Simulation summary

According to r2SCAN+rVV10, HgCd₂S₃ (Cc) has a calculated minimum direct band gap with spin-orbit coupling of 0.88 eV.
At the r2SCAN level, ordered BeTe₀.₅Se₀.₅ (I4̄2d) shows a calculated minimum direct band gap with spin-orbit coupling of 2.43 eV.